First-principles data

Formula, Space group, Theory, Computed Kane energy of the transition across the least direct gap [eV], Computed height of the onset of absorption above the band gap [eV]
RbAuSe, Pmma, r2SCAN+rVV10, 0.03, 0.28